First-principles data

1. P6_3/mmc ZrNi3(10-11)/Fm-3m BaSe(100): r2SCAN+rVV10 d_min (film–substrate) 2.35 angstrom, interface dipole barrier 1.84 eV
2. P6/mmm TiB2(10-12) contact to I-42m Ag2BaGeS4(001): r2SCAN+rVV10 with HSE06 band edges (remark: this method failed a lab check: a barrier's change between two metals on one substrate) Schottky barrier to the conduction band 0.97 eV, Schottky barrier to the valence band 0.66 eV
3. Ru3Al/HfO2 gate stack: r²SCAN (remark: a learned potential made the glass; this method failed a lab check: effective work function on HfO₂) EWF 4.217 eV
4. C2/m NbTe2(10-1) contact to Pnma BaI2(101): r2SCAN+rVV10 with HSE06 band edges (remark: this method failed a lab check: a barrier's change between two metals on one substrate) Schottky barrier to the conduction band 2.48 eV, Schottky barrier to the valence band 1.41 eV
5. YRh on AlP(001): r²SCAN interfacial energy σ -0.11 J m-2
6. interface between Pb(111) and YVO4(100): r2SCAN+rVV10 with HSE06 band edges Schottky barrier to the conduction band 0.27 eV
7. interface between TiN(001) and OsB2(110): r2SCAN+rVV10 (remark: this method failed its lab check) work of separation W_sep 2.13 J m-2, work of adhesion (capped at twice the metal surface energy) 2.13 J m-2, contact angle (CA) 79 deg
8. Fm-3m Co2MnGe(110)/F-43m GaP(110): r2SCAN+rVV10 (remark: this method failed a lab check: work of separation) work of separation W_sep 2.38 J m-2